cubic scandium trialuminide (Al3Sc) (Pm-3m), randomly distributed O interstitials, 5.8 per 100 lattice sites / PBEsol / density of states at the Fermi level: 0.35 states/(eV atom)
tetragonal titanium trialuminide (Al3Ti) (I4/mmm), random substitution of titanium by aluminum, D022 structure, 6.2 per 100 lattice sites, or 25% of the Ti sites / r2SCAN on PBEsol geometries / density of states at the Fermi level: 0.40 states/(eV atom)
orthorhombic platinum silicide (PtSi) (Pnma), randomly located silicon vacancy defects (V_Si), 6.0 per 100 lattice sites, or 12% of the Si sites / LDA on PBEsol geometries (remark: the perfect host distorts too; a cell changed shape, which a film might not allow) / density of states at the Fermi level: 0.25 states/(eV atom)
Cu (Fm-3m), free-standing 3.93 nm thick (100) film, 22 atomic layers / PBEsol on rescaled r2SCAN geometries / density of states at the Fermi level: 0.306 states/(eV atom)
cubic rhodium (Rh) (Fm-3m), free-standing (111) nanofilm (thickness 0.88 nm), 4 atomic layers / RPBE on rescaled r2SCAN geometries / density of states at the Fermi level: 1.70 states/(eV atom)
cubic AlPt (P213), free-standing (110) nanofilm (thickness 0.69 nm), 12 atomic layers, both faces Al-terminated and cut 0.65 Å above the next Al/Pt layer / PBEsol on rescaled r2SCAN geometries / density of states at the Fermi level: 0.553 states/(eV atom)
CoAl (Pm-3m), free-standing 1 nm thick (110) film, 5 atomic layers / r2SCAN on rescaled PBEsol geometries / density of states at the Fermi level: 0.620 states/(eV atom)
Ti5Si3 with an amorphous structure, melt-quenched / PBEsol (remark: a learned potential made the glass) / density of states at the Fermi level: 0.88 states/(eV atom) / energy above the P63/mcm crystal: 0.278 eV/atom
tetragonal tantalum arsenide (TaAs) (I41md), free-standing (112) nanofilm (thickness 1.8 nm), 16 atomic layers, unlike faces with the top one Ta-terminated / PBEsol on rescaled r2SCAN geometries (remark: functionals differ widely on its moments) / density of states at the Fermi level: 0.527 states/(eV atom)
cubic ruthenium monosilicide (RuSi) (Pm-3m), randomly distributed O interstitials, 11.8 per 100 lattice sites / PBEsol (remark: many defects may have changed form on relaxing; a cell changed shape, which a film might not allow) / density of states at the Fermi level: 0.25 states/(eV atom)
cubic titanium nitride (TiN) (Fm-3m), free-standing (100) nanofilm (thickness 0.42 nm), 2 atomic layers / PBEsol on rescaled r2SCAN geometries / density of states at the Fermi level: 0.560 states/(eV atom)
hexagonal tantalum disilicide (TaSi2) (P6222), random substitution of tantalum by silicon, 5.8 per 100 lattice sites, or 17% of the Ta sites / PBEsol (remark: many defects may have changed form on relaxing) / density of states at the Fermi level: 0.31 states/(eV atom)
cubic tungsten (W) (Im-3m), isolated [100] wire in vacuum, 1.27 nm in diameter,, 25 atoms per repeat / r2SCAN / density of states at the Fermi level: 0.666 states/(eV atom)
tetragonal copper dialuminide (CuAl2) (I4/mcm), free-standing (101) nanofilm (thickness 1.87 nm), 30 atomic layers, both faces Al-terminated and cut 0.34 Å above the next Cu layer / RPBE on rescaled r2SCAN geometries / density of states at the Fermi level: 0.364 states/(eV atom)
Pd2Si (P-62m), randomly placed interstitial O atoms, 3.2 per 100 lattice sites / r2SCAN on PBEsol geometries (remark: many defects may have changed form on relaxing; a cell changed shape, which a film might not allow) / density of states at the Fermi level: 0.23 states/(eV atom)
hexagonal niobium disilicide (NbSi2) (P6222), randomly located niobium vacancy defects (V_Nb), 12.2 per 100 lattice sites, or 37% of the Nb sites / r2SCAN on PBEsol geometries / density of states at the Fermi level: 0.33 states/(eV atom)
RuAl (Pm-3m), randomly placed Al atoms on Ru sites, 11.8 per 100 lattice sites, or 24% of the Ru sites / PBEsol / density of states at the Fermi level: 0.33 states/(eV atom)
cubic rhodium aluminide (RhAl) (Pm-3m), site-exchange disorder, long-range order parameter 0.00, where 1 is ordered and 0 random / LDA on PBEsol geometries (remark: the lattice partly rebuilt itself on relaxing; a cell changed shape, which a film might not allow; not fully relaxed) / density of states at the Fermi level: 0.51 states/(eV atom) / energy above the perfect crystal: 0.448 eV/atom
cubic cobalt monosilicide (CoSi) (P213), randomly distributed C interstitials, 3.1 per 100 lattice sites / LDA on PBEsol geometries (remark: the interstitials may not be on their most stable site) / density of states at the Fermi level: 0.28 states/(eV atom)
cubic AlMo3 (Pm-3n), random substitution of aluminum by molybdenum, 12.0 per 100 lattice sites, or 48% of the Al sites / PBEsol / density of states at the Fermi level: 0.62 states/(eV atom)
tetragonal AlRe2 (I4/mmm), random substitution of rhenium by aluminum, 6.2 per 100 lattice sites, or 9% of the Re sites / PBEsol / density of states at the Fermi level: 0.47 states/(eV atom)
tetragonal ditantalum silicide (Ta2Si) (I4/mcm), random substitution of tantalum by silicon, 6.2 per 100 lattice sites, or 9% of the Ta sites / PBEsol / density of states at the Fermi level: 0.55 states/(eV atom)
hexagonal molybdenum phosphide (MoP) (P-6m2), free-standing (0001) nanofilm (thickness 1.75 nm), 11 atomic layers, both faces Mo-terminated, with 5.5 F atoms/nm² adsorbed in an ordered layer on the top face / r2SCAN / density of states at the Fermi level (per atom of the conductor): 0.526 states/(eV atom)
cubic aluminum (Al) (Fm-3m), isolated [110] wire in vacuum, 1.47 nm in diameter,, 30 atoms per repeat / PBEsol on rescaled r2SCAN geometries / density of states at the Fermi level: 0.311 states/(eV atom)
cubic molybdenum (Mo) (Im-3m), randomly distributed H interstitials, 3.0 per 100 lattice sites / r2SCAN on PBEsol geometries / density of states at the Fermi level: 0.51 states/(eV atom)
monoclinic AlCu (C2/m), randomly located aluminum vacancy defects (V_Al), 6.0 per 100 lattice sites, or 12% of the Al sites / r2SCAN on PBEsol geometries / density of states at the Fermi level: 0.25 states/(eV atom)
cubic zirconium trialuminide (Al3Zr) (Pm-3m), random substitution of aluminum by zirconium, 5.8 per 100 lattice sites, or 8% of the Al sites / r2SCAN on PBEsol geometries / density of states at the Fermi level: 0.39 states/(eV atom)
Ta2N (P-3m1), randomly placed O atoms on N sites, 3.0 per 100 lattice sites, or 9% of the N sites / LDA on PBEsol geometries / density of states at the Fermi level: 0.41 states/(eV atom)
cubic AlIr (Pm-3m), randomly located iridium vacancy defects (V_Ir), 6.1 per 100 lattice sites, or 12% of the Ir sites / r2SCAN on PBEsol geometries / density of states at the Fermi level: 0.18 states/(eV atom)
cubic platinum (Pt) (Fm-3m), isolated [111] wire in vacuum, 0.44 nm in diameter,, 7 atoms per repeat / r2SCAN on rescaled PBEsol geometries / density of states at the Fermi level: 0.791 states/(eV atom)
monoclinic Mo3Al8 (C2/m), randomly located molybdenum vacancy defects (V_Mo), 6.1 per 100 lattice sites, or 22% of the Mo sites / PBEsol / density of states at the Fermi level: 0.25 states/(eV atom)
NiSi (Pnma), free-standing 1.84 nm thick (010) film, 11 atomic layers, with 3.5 N atoms/nm² adsorbed in an ordered layer on the top face / RPBE on rescaled r2SCAN geometries / density of states at the Fermi level (per atom of the conductor): 0.326 states/(eV atom)